With PET-OMat-S (machine-learned potential), we obtain for triclinic Cr₂TaNb₂N₅ (No. 1) a G_VRH of 115.0 GPa, an E_VRH of 298.8 GPa, a VRH Poisson's ratio of 0.299, a longitudinal wave speed c_L in a polycrystal of 6.705 km/s, a v_t (polycrystal) of 3.591 km/s and a Debye temperature (elastic) of 553.0 K. With MS-PBEl, we obtain for hexagonal TiAuAl (No. 194) (+0.75% biaxial strain in the (10-10) plane) a volume per atom of 16 Å3/atom. Calculations on LaNiO6I (P312) with DFT-HSE06 yield a volume per atom of 13 Å3/atom. Calculations on orthorhombic Pb₂SnHf₃O₉ (No. 65) with DFT-r2SCAN yield a volume per atom of 14 Å3/atom.